cubic Nb6AlSn [Pm-3, cubic]
functional: SCAN
calculated E_g: 0.00 eV

rhombohedral Pd4Ag [R-3m, rhombohedral]
functional: LAK
calculated E_g: 0.00 eV